CsCuS<sub>2</sub> (space group Cmcm), no spin | DFT-r2SCAN | density: 3.27 g/cm³ | cohesive energy: 3.32 eV/atom
Mn<sub>2</sub>NbO<sub>6</sub> (space group P4<sub>2</sub>/mnm) | DFT-r2SCAN | net magnetic moment: 0.00 μB per atom
ScZrNi<sub>2</sub>Sn<sub>2</sub> (space group R3m), (0001) face, no spin | DFT-r2SCAN | surface energy: 1.51 J/m²
RbCa<sub>2</sub>InI<sub>6</sub> (space group P2<sub>1</sub>/m) | DFT-HSE06 | calculated band gap: 3.97 eV
MnAgZn (space group Pnma), double counting: fixed, kelvin: 600 | PBEsol+DMFT at 600 K with a fixed double counting | magnetic ions' share of the states at the poorer edge of the gap by DMFT, taken as 0 if there is no gap or a wide band sets it: 0.0 % | mean lasting moment of the Mn atoms by DMFT: 3.6 μB
Ho<sub>2</sub>NiPt<sub>7</sub> (space group I4/mmm) | DFT-r2SCAN (remark: the crystal is unstable) | energy given off on taking up O2: 8.44 eV per molecule
ordered Rb<sub>0.2</sub>K<sub>0.8</sub>Cl (space group Pmmm) | r²SCAN+rVV10 | formation energy: -2.25 eV per atom
Y3SbO4 (space group P4/mmm) | DFT-PBE | volume: 18.7 Å³ per atom
U<sub>2</sub>OsSi (space group I4/mmm), no spin | DFT-r2SCAN | calculated band gap: 0.00 eV
rock-salt BaS (space group Fm-3m), start: HSE06 | G0W0@HSE06 | least direct gap by G0W0 from HSE06: 4.23 eV | excess of the least direct gap over the band gap by G0W0 from HSE06: 0.14 eV [measured: smallest direct gap = 3.94 eV (NaCl type, single crystal, 2 K, direct gap at X point)]
CS3Cl4 (space group P-1) | r²SCAN+D4 | formation energy: -0.05 eV per atom
Sc<sub>2</sub>TiPt<sub>5</sub> (space group I4/mmm) | DFT-PBE | density: 14.10 g/cm³ | cohesive energy: 6.11 eV/atom | states at Fermi level: 0.77 per eV per atom
Cs<sub>3</sub>MgCl<sub>5</sub> (space group I4/mcm) | DFT-r2SCAN | density: 3.13 g/cm³ | energy above competing phases: 3 meV/atom | cohesive energy: 3.40 eV/atom
Ca<sub>4</sub>MgCdSb<sub>4</sub> (space group Cm) | DFT-HSE06 | calculated band gap: 0.87 eV
Ba<sub>3</sub>Ti<sub>2</sub>O<sub>6</sub>(O<sub>2</sub>) (space group P1) | DFT-HSE06 | calculated band gap: 3.26 eV
NaCuFe<sub>2</sub>O<sub>4</sub> (space group P-3m1), element: Fe | PBEsol+U+V (U and V by linear response) | band gap by PBEsol+U+V: 1.37 eV